First-principles data

Bi2Mg2NaCs (space group P4mm, no. 99); DFT-r2SCAN; mean lattice thermal conductivity at 300 K 1.699 W/(m K); lattice thermal conductivity across the c axis at 300 K 2.338 W/(m K); lattice thermal conductivity along the c axis at 300 K 0.420 W/(m K); mean lattice thermal conductivity at 300 K with a single isotope of each element 1.709 W/(m K)
AlB5N6 (space group P3m1), at 10 GPa; PET-OMat-S (machine-learned potential); mean lattice thermal conductivity at 300 K 224.7 W/(m K); lattice thermal conductivity across the c axis at 300 K 288.1 W/(m K); lattice thermal conductivity along the c axis at 300 K 97.77 W/(m K); mean lattice thermal conductivity at 300 K with a single isotope of each element 282.6 W/(m K)
MgKP (space group P4/nmm, no. 129); DFT-r2SCAN; mean lattice thermal conductivity at 300 K 4.813 W/(m K); lattice thermal conductivity across the c axis at 300 K 6.147 W/(m K); lattice thermal conductivity along the c axis at 300 K 2.145 W/(m K); mean lattice thermal conductivity at 300 K with a single isotope of each element 4.896 W/(m K)
AlB2N3 (space group P63mc, no. 186), at 12 GPa; PET-OMAD-S (machine-learned potential); mean lattice thermal conductivity at 300 K 136.1 W/(m K); lattice thermal conductivity across the c axis at 300 K 162.2 W/(m K); lattice thermal conductivity along the c axis at 300 K 84.02 W/(m K); mean lattice thermal conductivity at 300 K with a single isotope of each element 146.2 W/(m K)
Zn4MgS4Te (space group R3m, no. 160); DFT-r2SCAN (remark: doubtful); mean lattice thermal conductivity at 300 K 9.216 W/(m K); lattice thermal conductivity across the c axis at 300 K 11.36 W/(m K); lattice thermal conductivity along the c axis at 300 K 4.928 W/(m K); mean lattice thermal conductivity at 300 K with a single isotope of each element 9.558 W/(m K)
GaB2N2P (space group I-4m2, no. 119), at 3 GPa; PET-OMat-S (machine-learned potential); mean lattice thermal conductivity at 300 K 40.45 W/(m K); lattice thermal conductivity across the c axis at 300 K 46.22 W/(m K); mean lattice thermal conductivity at 300 K with a single isotope of each element 42.43 W/(m K)
GaInSb2 (space group P-4m2, no. 115), 2 + 2 superlattice; DFT-r2SCAN; mean lattice thermal conductivity at 300 K 11.95 W/(m K); lattice thermal conductivity across the c axis at 300 K 13.10 W/(m K); lattice thermal conductivity along the c axis at 300 K 9.645 W/(m K); mean lattice thermal conductivity at 300 K with a single isotope of each element 12.06 W/(m K); vs measured: Ga0.5In0.5Sb (alloy, F-43m): thermal conductivity 0.053 W/(cm K), or 5.3 W/(m K) (polycrystal, 300 K)
Al2SrGe2O8 (space group P-3, no. 147); DFT-PBEsol (remark: doubtful: two programs disagree under PBEsol); mean lattice thermal conductivity at 300 K 3.107 W/(m K); lattice thermal conductivity across the c axis at 300 K 3.317 W/(m K); lattice thermal conductivity along the c axis at 300 K 2.685 W/(m K); mean lattice thermal conductivity at 300 K with a single isotope of each element 3.118 W/(m K)
Cd2Zn2S3Te (space group R3m); DFT-PBEsol (remark: doubtful: two programs disagree under PBEsol); mean lattice thermal conductivity at 300 K 1.732 W/(m K); lattice thermal conductivity across the c axis at 300 K 2.195 W/(m K); lattice thermal conductivity along the c axis at 300 K 0.808 W/(m K); mean lattice thermal conductivity at 300 K with a single isotope of each element 1.761 W/(m K)
orthorhombic Ga2Se3; PET-MAD-S 1.6 (machine-learned potential); mean lattice thermal conductivity at 300 K 7.717 W/(m K); mean lattice thermal conductivity at 300 K with a single isotope of each element 7.980 W/(m K); vs measured: Ga2Se3 (defect zinc blende, F-43m): thermal conductivity 0.51 W/(m K) (lattice part)
Zn2BeMgS4 (space group R3m, no. 160); DFT-r2SCAN (remark: doubtful); mean lattice thermal conductivity at 300 K 10.39 W/(m K); lattice thermal conductivity along the c axis at 300 K 6.472 W/(m K); mean lattice thermal conductivity at 300 K with a single isotope of each element 10.88 W/(m K)
InAgSeTe (space group I212121, no. 24); PET-OMat-S (machine-learned potential); mean lattice thermal conductivity at 300 K 1.168 W/(m K); mean lattice thermal conductivity at 300 K with a single isotope of each element 1.171 W/(m K)
B8As7P (space group P3m1, no. 156); PET-MAD-S 1.6 (machine-learned potential); mean lattice thermal conductivity at 300 K 286.7 W/(m K); lattice thermal conductivity across the c axis at 300 K 280.6 W/(m K); lattice thermal conductivity along the c axis at 300 K 299.0 W/(m K); mean lattice thermal conductivity at 300 K with a single isotope of each element 300.9 W/(m K)
15R-ZnS; PET-OMat-S+D3(BJ) (machine-learned potential); mean lattice thermal conductivity at 300 K 33.53 W/(m K); lattice thermal conductivity across the c axis at 300 K 34.47 W/(m K); mean lattice thermal conductivity at 300 K with a single isotope of each element 37.83 W/(m K); vs measured: ZnS (wurtzite, P63mc): thermal conductivity 27 W/(m K) (in the basal plane); ZnS (zincblende, F-43m): thermal conductivity 26.5 W/(m K) (273 K)
half-Heusler MgLiAs; DFT-PBEsol; mean lattice thermal conductivity at 300 K 9.842 W/(m K); mean lattice thermal conductivity at 300 K with a single isotope of each element 10.03 W/(m K)
CdCN2 (space group R-3m, no. 166); PET-OMAD-S (machine-learned potential); mean lattice thermal conductivity at 300 K 5.514 W/(m K); mean lattice thermal conductivity at 300 K with a single isotope of each element 5.546 W/(m K)
ScAl2N3 (space group P3m1), at 4 GPa; PET-MAD-S 1.6+D3(BJ) (machine-learned potential); mean lattice thermal conductivity at 300 K 95.45 W/(m K); lattice thermal conductivity across the c axis at 300 K 119.6 W/(m K); lattice thermal conductivity along the c axis at 300 K 47.07 W/(m K); mean lattice thermal conductivity at 300 K with a single isotope of each element 95.53 W/(m K)
Zn2SSe (space group P3m1, no. 156); DFT-r2SCAN; mean lattice thermal conductivity at 300 K 16.89 W/(m K); lattice thermal conductivity across the c axis at 300 K 17.53 W/(m K); lattice thermal conductivity along the c axis at 300 K 15.62 W/(m K); mean lattice thermal conductivity at 300 K with a single isotope of each element 17.78 W/(m K)
Hg2Cd2MgSe5 (space group Imm2, no. 44); DFT-PBEsol (remark: doubtful); mean lattice thermal conductivity at 300 K 1.308 W/(m K)
t-ZrO2; DFT-r2SCAN; mean lattice thermal conductivity at 300 K 5.414 W/(m K); lattice thermal conductivity across the c axis at 300 K 5.981 W/(m K); lattice thermal conductivity along the c axis at 300 K 4.278 W/(m K); mean lattice thermal conductivity at 300 K with a single isotope of each element 5.432 W/(m K); vs measured: thermal conductivity 2.5 W/(m K) (tetragonal, ceramic, 293 K, Y2O3-stabilised (Y-TZP)), thermal conductivity 3 W/(m K) (tetragonal, ceramic, yttria-stabilised (Y-TZP))
ScYO3 (space group R3c, no. 161); PET-MAD-S 1.6 (machine-learned potential); mean lattice thermal conductivity at 300 K 11.70 W/(m K); lattice thermal conductivity across the c axis at 300 K 12.13 W/(m K); lattice thermal conductivity along the c axis at 300 K 10.83 W/(m K); mean lattice thermal conductivity at 300 K with a single isotope of each element 11.70 W/(m K); vs measured: ScYO3 (cubic sesquioxide, Ia-3): thermal conductivity 4.1 W/(m K) (single crystal, undoped)
Mg2SeS (space group P-4m2), 1 + 1 superlattice; DFT-r2SCAN; mean lattice thermal conductivity at 300 K 20.93 W/(m K); lattice thermal conductivity across the c axis at 300 K 22.60 W/(m K); lattice thermal conductivity along the c axis at 300 K 17.60 W/(m K); mean lattice thermal conductivity at 300 K with a single isotope of each element 22.41 W/(m K)
Zn2Hg2Cd3Se7 (space group R3m, no. 160); DFT-r2SCAN; mean lattice thermal conductivity at 300 K 1.121 W/(m K); lattice thermal conductivity across the c axis at 300 K 1.318 W/(m K); lattice thermal conductivity along the c axis at 300 K 0.728 W/(m K); mean lattice thermal conductivity at 300 K with a single isotope of each element 1.132 W/(m K)
Al2InSc2N5 (space group R-3m, no. 166); DFT-PBEsol (remark: doubtful: the k-mesh, or the interpolation on it, may be too coarse); mean lattice thermal conductivity at 300 K 11.09 W/(m K); lattice thermal conductivity along the c axis at 300 K 6.151 W/(m K); mean lattice thermal conductivity at 300 K with a single isotope of each element 11.10 W/(m K)